Computed values

Task: estimate the HSE06 on r²SCAN geometries result for an O atom (bonded to 1 Ga and 2 Zn; 3.21 Å from the defect) at interstitial H (charge -1; as a hydroxyl; nearest metals Zn at 2.3 Å, Zn at 2.5 Å, Zn at 2.6 Å, In at 2.7 Å and Ga at 3.3 Å) in a-InGaZnO4 (remark: such values missed their lab check; a learned potential made the glass; it may ionize in a larger cell; metals trap two of the electrons, and in HSE06 such forms are almost never as stable as charge +1).
Answer: ¹⁷O quadrupole coupling C_Q (eQV_zz/h) 4.82 MHz

Task: estimate the LAK on r²SCAN geometries result for an O atom (bonded to 1 Ga and 2 Zn; 2.64 Å from the defect) at an O vacancy holding two H (charge 0; as two H on metals; the missing O was bonded to 3 In and 1 Zn; nearest metals In at 2.1 Å, Zn at 2.3 Å, In at 2.5 Å, In at 2.6 Å and Zn at 3.4 Å) in amorphous oxide with a metal composition of In:Ga:Zn = 1:1:2 (remark: such values missed their lab check; a learned potential made the glass; includes a lasting rearrangement of the glass; the sign means little, as η is near 1).
Answer: ¹⁷O quadrupole coupling C_Q (eQV_zz/h) -2.91 MHz

Task: estimate the HSE06 on r²SCAN geometries result for an O atom (bonded to 2 In and 1 Ga; 3.25 Å from the defect) at interstitial H (charge -1; as a hydroxyl; nearest metals In at 2.7 Å, In at 2.7 Å, Ga at 2.9 Å, In at 3.0 Å and In at 3.0 Å) in amorphous indium gallium oxide with an atomic In:Ga ratio of 1:1 (remark: such values missed their lab check; a learned potential made the glass; metals trap two of the electrons, and in HSE06 such forms are almost never as stable as charge +1).
Answer: ¹⁷O quadrupole coupling C_Q (eQV_zz/h) 5.48 MHz

Task: estimate the HSE06 on r²SCAN geometries result for an O atom (bonded to 3 In at 2.11 to 2.16 Å) in amorphous In-Ga-Zn oxide (In:Ga:Zn = 5:1:3) (defect-free, quenched sample 1) (remark: such values missed their lab check; a learned potential made the glass).
Answer: ¹⁷O quadrupole coupling C_Q (eQV_zz/h) 2.45 MHz

Task: estimate the r²SCAN with semicore states result for an O atom (bonded to 2 In, 1 Ga and 1 Zn at 2.00 to 2.23 Å) in amorphous oxide with a metal composition of In:Ga:Zn = 4:2:3 (defect-free, melt-quenched sample 2) (remark: such values missed their lab check; a learned potential made the glass; the sign means little, as η is near 1).
Answer: ¹⁷O quadrupole coupling C_Q (eQV_zz/h) -2.17 MHz